Calculated properties

crystal	space group	case	method	result
YMnGe	Pnma	-	r²SCAN	largest atomic moment 3.84 μB; magnetisation 0.00 T; size of the spin polarisation at Fermi level 0.0 %; lead of parallel spins over the best other order -75 meV per magnetic atom
SrLaC₃	I2₁3	-	r²SCAN	largest atomic moment 0.18 μB; magnetisation 0.12 T; size of the spin polarisation at Fermi level 10 %; lead of parallel spins over the best other order 47 meV per magnetic atom
Li₂PbO₃	C2/c	-	r²SCAN	density 6.86 g/cm³; energy above competing phases 8 meV/atom; cohesive energy 3.97 eV/atom
ErCo₂B₂	Fddd	-	GGA-PBE	density 8.57 g/cm³; energy above competing phases 55 meV/atom; states at Fermi level 0.44 per eV per atom
NaLi₂As	Fm3̄m	-	the RPA on formation and cohesion (on PBEsol's orbitals)	formation energy by the RPA -0.70 eV per atom; cohesive energy by the RPA 2.39 eV per atom
Mg2MnAs2	P-3m1	-	r²SCAN	density 4.06 g/cm³; cohesive energy 3.04 eV/atom
CsBi	P212121	-	GGA-PBE	calculated band gap 0.30 eV
K3FeO4	Pnma	-	r2SCANh	formation energy -1.57 eV per atom
U₂Ni₂In	P4/mbm	-	r²SCAN	largest atomic moment 2.07 μB; magnetisation 0.00 T; size of the spin polarisation at Fermi level 0.0 %; lead of parallel spins over the best other order -21 meV per magnetic atom
TiTcS₂Br₂	Imm2	-	r2SCAN+rVV10	formation energy -1.16 eV per atom
Zr₄Ti₃W₅	Amm2	-	GGA-PBE	shear modulus 34 GPa; Young's modulus 94 GPa
CeTa₃O₉	Pmmm	-	r²SCAN	formation energy -3.29 eV per atom
BaMgCo2O6	P-1	-	r²SCAN	density 4.75 g/cm³; energy above competing phases 99 meV/atom; cohesive energy 4.90 eV/atom
half-Heusler ZrRhBi	-	-	GGA-PBE	formation energy -0.71 eV per atom
ZnCo₃O₄	P6₃mc	-	r2SCAN+U	magnetic moment 0.00 μB per atom
AgCoCl₄	P1̄	-	r2SCAN+rVV10	formation energy -0.83 eV per atom
Mg(BF₄)₂	C2/m	-	r2SCAN+rVV10	density 2.71 g/cm³; energy above competing phases -45 meV/atom; cohesive energy 5.27 eV/atom
Rb2Te7	R-3	-	HSE	calculated least direct gap 0.81 eV
Sm₃Fe₄ThO₁₂	Pm	-	HSE	density 7.80 g/cm³; energy above competing phases 150 meV/atom
Li₃NbO₄	I4̄2m	-	r²SCAN	magnetic moment 0.00 μB per atom
Pa₃Ge	Pm3̄m	-	r²SCAN	bulk modulus 114 GPa
SrMn₂SiP	P4/mmm	-	r²SCAN	magnetic moment 0.00 μB per atom
Rb₄PdC₁₆Cl₆	Cm	-	r2SCAN+rVV10	formation energy -0.74 eV per atom
Mn₆OsIr₆	I4/mmm	-	r²SCAN	volume 13.8 Å³ per atom
orthorhombic MnNiGe	Pnma	-	r²SCAN	largest atomic moment 3.53 μB; magnetisation 0.98 T; size of the spin polarisation at Fermi level 3 %; lead of parallel spins over the best other order 6 meV per magnetic atom
BaCr₂OS₂	P4/mmm	-	r²SCAN	density 4.87 g/cm³; energy above competing phases 122 meV/atom; cohesive energy 4.63 eV/atom; states at Fermi level 0.15 per eV per atom
SrFeH₈	P2₁/m	spin polarization neglected	GGA-PBE	calculated band gap 1.92 eV
ullmannite-type IrSbSe	-	-	HSE	calculated least direct gap 2.06 eV
LiTi₂O₄	C2/m	-	r2SCAN+U	largest atomic moment 0.49 μB; magnetisation 0.00 T; lead of parallel spins over the best other order -66 meV per magnetic atom
Na₂TlAs	Fm3̄m	-	r²SCAN	volume 23.6 Å³ per atom
TbPd₄Cd₃	Im3̄m	-	r²SCAN	formation energy -0.60 eV per atom
CsThBrCl₄	Pnma	-	r2SCAN+rVV10	density 3.80 g/cm³; energy above competing phases 40 meV/atom; cohesive energy 4.41 eV/atom